Simulation summary

DFT-PBEsol run on cubic SrTiO3 [Pm-3m] finished: minimum optical phonon frequency ω_min at the Γ point (imaginary modes negative) = -69.97 cm⁻¹, ⟨ε_∞⟩ = 6.378; vs observed: electronic permittivity 6.1 (from refractive index squared)
PET-MAD-S 1.6 (machine-learned potential) run on tetragonal C2Hf2NZr [I4mm] finished: minimum optical phonon frequency ω_min at the Γ point (imaginary modes negative) = 114.8 cm⁻¹
PBE+D3(BJ) run on orthorhombic Se2Si [Ibam], keeping the SiS2 lattice finished: minimum optical phonon frequency ω_min at the Γ point (imaginary modes negative) = 80.29 cm⁻¹
PET-OMAD-S (machine-learned potential) run on orthorhombic B5N2P3 [Imm2] finished: minimum optical phonon frequency ω_min at the Γ point (imaginary modes negative) = 238.4 cm⁻¹
DFT-PBEsol run on trigonal ordered Ge0.625Si0.375 [P3m1] finished: minimum optical phonon frequency ω_min at the Γ point (imaginary modes negative) = 52.19 cm⁻¹
PET-OMat-S (machine-learned potential) run on tetragonal C2Mg2Ni4RhRu [I4/mmm] finished: minimum optical phonon frequency ω_min at the Γ point (imaginary modes negative) = 87.69 cm⁻¹
DFT (LDA) run on tetragonal ordered InP0.5As0.5 [P-4m2], uniaxial strain ∥ [001]: +1% finished: minimum optical phonon frequency ω_min at the Γ point (imaginary modes negative) = 56.83 cm⁻¹
DFT-PBE run on MgPb2TeO6 [Fm-3m], +1% biaxial strain in the (001) plane finished: minimum optical phonon frequency ω_min at the Γ point (imaginary modes negative) = -118.0 cm⁻¹